Calculated properties

amorphous Ga-Zn oxide (Ga:Zn = 1:5), Zn atom (bonded to 4 O; to 5 O without the defect; 1.86 Å from the defect) at an O vacancy (charge 0; the missing O was bonded to 4 Zn; nearest metals Zn at 1.6 Å, Zn at 1.7 Å, Zn at 1.9 Å, Zn at 2.4 Å and Zn at 3.1 Å) by HSE06 on r²SCAN geometries (remark: such values missed their lab check; a learned potential made the glass) -> zinc-67 quadrupolar coupling C_Q -19.1 MHz
amorphous ternary oxide containing indium and zinc in a mole ratio of 1 to 1, Zn atom (bonded to 4 O; 3.99 Å from the defect) at an O vacancy with one H 3.4 Å away (charge -1; as H on metal; the missing O was bonded to 3 In and 1 Zn; the metals nearest to the vacant site are Zn at 1.6 Å, In at 1.9 Å, In at 1.9 Å, In at 2.8 Å and In at 3.4 Å) by HSE06 on r²SCAN geometries (remark: such values missed their lab check; a learned potential made the glass; it may ionize in a larger cell; metals trap two of the electrons, and in HSE06 such forms are almost never as stable as charge +1; the sign means little, as η is near 1) -> zinc-67 quadrupolar coupling C_Q 16.3 MHz
amorphous ternary oxide containing indium and zinc in a mole ratio of 1 to 5, Zn atom (bonded to 4 O at 1.96 to 2.20 Å), pristine structure from quench run 3 by LAK on r²SCAN geometries (remark: such values missed their lab check; a learned potential made the glass) -> zinc-67 quadrupolar coupling C_Q 31.2 MHz
amorphous In-Zn oxide (In:Zn = 1:2), Zn atom (bonded to 4 O; to 5 O without the defect; 3.44 Å from the defect) at interstitial H (charge -1; as a hydroxyl; nearest metals Zn at 2.4 Å, Zn at 2.4 Å, In at 2.6 Å, In at 2.7 Å and Zn at 2.7 Å) by HSE06 on r²SCAN geometries (remark: such values missed their lab check; a learned potential made the glass; it may ionize in a larger cell; metals trap two of the electrons, and in HSE06 such forms are almost never as stable as charge +1; includes a lasting rearrangement of the glass) -> zinc-67 quadrupolar coupling C_Q -17.8 MHz
amorphous multicomponent oxide with In, Ga and Zn cations in a mole ratio of 1:3:6, Zn atom (bonded to 5 O at 1.96 to 2.28 Å), pristine structure from quench run 6 by r²SCAN with semicore states (remark: such values missed their lab check; a learned potential made the glass; the sign means little, as η is near 1) -> zinc-67 quadrupolar coupling C_Q 15.4 MHz
amorphous ternary oxide containing gallium and zinc in a mole ratio of 1 to 2, Zn atom (bonded to 4 O; 3.68 Å from the defect) at an O vacancy holding one H (charge -1; as H on metal; the missing O was bonded to 3 Ga; nearest metals Ga at 1.5 Å, Ga at 1.9 Å, Ga at 2.0 Å, Zn at 2.5 Å and Zn at 3.4 Å) by r2SCAN meta-GGA (remark: such values missed their lab check; a learned potential made the glass; it may ionize in a larger cell; metals trap two of the electrons, and in HSE06 such forms are almost never as stable as charge +1) -> zinc-67 quadrupolar coupling C_Q -30.0 MHz, quadrupolar asymmetry parameter ηQ 0.67
amorphous ternary oxide containing gallium and zinc in a mole ratio of 1 to 1, Zn atom (neighbours O at 1.93, 1.97, 2.23 and 2.35 Å; H at 1.66 Å; nearest metal Ga at 2.76 Å; 1.66 Å from the defect) at interstitial H (charge -1; as H on metal; nearest metals Zn at 1.7 Å, Ga at 1.8 Å, Zn at 2.6 Å, Ga at 2.7 Å and Zn at 2.7 Å) by LAK on r²SCAN geometries (remark: such values missed their lab check; a learned potential made the glass; usually not the lowest form at this charge) -> zinc-67 quadrupolar coupling C_Q -23.4 MHz, quadrupolar asymmetry parameter ηQ 0.86
amorphous InGaZnO4, Zn atom (bonded to 4 O; 3.09 Å from the defect) at an O vacancy with one H 2.4 Å away (charge -1; as H on metal; the missing O was bonded to 3 In and 1 Ga; the metals nearest to the vacant site are Ga at 1.4 Å, In at 1.9 Å, In at 2.1 Å, In at 2.5 Å and Ga at 3.4 Å) by LAK on r²SCAN geometries (remark: such values missed their lab check; a learned potential made the glass; it may ionize in a larger cell; metals trap two of the electrons, and in HSE06 such forms are almost never as stable as charge +1) -> zinc-67 quadrupolar coupling C_Q -17.4 MHz
amorphous In-Zn oxide (In:Zn = 1:3), Zn atom (neighbours O at 1.94, 2.02 and 2.06 Å; H at 1.74 Å; nearest metal Zn at 2.75 Å; 1.74 Å from the defect) at an O vacancy holding one H (charge -1; as H on metal; the missing O was bonded to 1 In and 3 Zn; nearest metals Zn at 1.9 Å, Zn at 2.1 Å, Zn at 2.1 Å, In at 2.2 Å and Zn at 3.1 Å) by r2SCAN meta-GGA (remark: such values missed their lab check; a learned potential made the glass; it may ionize in a larger cell; metals trap two of the electrons, and in HSE06 such forms are almost never as stable as charge +1) -> zinc-67 quadrupolar coupling C_Q -18.0 MHz, quadrupolar asymmetry parameter ηQ 0.27
amorphous ternary oxide containing gallium and zinc in a mole ratio of 2 to 1, Zn atom (bonded to 3 O at 1.85 to 1.93 Å), pristine structure from quench run 8 by r²SCAN with semicore states (remark: such values missed their lab check; a learned potential made the glass) -> zinc-67 quadrupolar coupling C_Q 49.2 MHz
amorphous multicomponent oxide with In, Ga and Zn cations in a mole ratio of 2:1:3, Zn atom (bonded to 4 O; 2.49 Å from the defect) at an O vacancy (charge 0; the missing O was bonded to 1 In and 2 Zn; nearest metals Zn at 1.2 Å, In at 1.8 Å, Zn at 2.5 Å, Zn at 3.3 Å and Zn at 3.3 Å) by HSE06 on r²SCAN geometries (remark: such values missed their lab check; a learned potential made the glass; the sign means little, as η is near 1) -> zinc-67 quadrupolar coupling C_Q 26.1 MHz